substitutional N at the O site in a-InGaZnO with In:Ga:Zn = 3:2:1, host O site with Ga/Zn/Zn/In neighbours originally at 1.87/2.04/2.09/2.10 Å / HSE06 hybrid DFT (remark: a learned potential made the glass; not checked against measurements, and a related check on crystals missed; a single hole may be bound too weakly; one site in one model) / (0/-) defect level below the bottom of the conduction band 1.18 eV / (0/-) defect level above the top of the valence band 1.35 eV
the reaction CH2OH* → HCHO* + H* on Mo/Si-terminated tetragonal MoSi2(110) / harmonic transition-state theory on RPBE//rev-vdW-DF2 / lg(k_fwd/s⁻¹) at 200 °C 6.5 / lg(k_fwd/s⁻¹) at 300 °C 7.6 / lg(k_fwd/s⁻¹) at 400 °C 8.4 / 300 °C reverse rate constant per site at unit coverages, log10(k/s⁻¹) 1.4
a-Al60Ti40, spin-degenerate calculation / r2SCAN meta-GGA (remark: not checked against measurements; a learned potential made the glass) / density (ρ) 3.57 g/cm³ / density of states at the Fermi level 0.66 states/(eV atom)
step in which adsorbed WO2Cl2 and adsorbed Si react to give adsorbed WO2Cl and adsorbed SiCl on W(110) / harmonic transition-state theory on optB88-vdW//rev-vdW-DF2 (remark: the same calculation in rev-vdW-DF2 missed its lab check on barriers; a pose with a barely broken bond is lower) / log10 of the forward rate coefficient in s⁻¹ per surface site at 200 °C, for unit coverages of the reactants 6.7 / log10 of the forward rate coefficient in s⁻¹ per surface site at 300 °C, for unit coverages of the reactants 7.8 / log10 of the forward rate coefficient in s⁻¹ per surface site at 400 °C, for unit coverages of the reactants 8.5
gaseous c-C4F8, name: octafluorocyclobutane / ωB97X-D3(BJ) / bond length r(C-F) 1.332 Å / r(C–C) 1.569 Å
bare Ru(0001) surface, HfCl4 adsorbed on a full inhibitor layer of N,N-dimethylaniline (bound by PhNMe2 → C8H10N* + ½ H2; 1.9 per nm²), cell footprint 1.57 nm² / r²SCAN+rVV10 / d(Hf_mol···C_inh), shortest 2.93 Å / precursor Hf height above the top non-hydrogen atom of the undisturbed layer 1.8 Å / sum of the Bader net atomic charges over the adsorbed molecule -0.09 e
BH3/α-cristobalite SiO2(101), surface groups: 2.4 OSiMe3 nm⁻² + 2.4 OH nm⁻², coverage 0.61 per nm², reacted: BCH6 (with CH3 from the surface, on Si) / RPBE-D3//r²SCAN+rVV10 (remark: not checked against measurements; one of several forms of this termination; counts from the monomer, though the vapour can be largely dimers; other products may be lower) / reactive adsorption energy relative to the gas-phase molecule (negative = exothermic) -0.88 eV
amorphous InZnO_x (In/Zn = 1/2), In atom (bonded to 4 O at 2.03 to 2.10 Å), melt-quench model no. 2, without defects / LAK on r²SCAN geometries (remark: such values missed their lab check, which had only other elements; a learned potential made the glass) / C_Q(¹¹⁵In) -197 MHz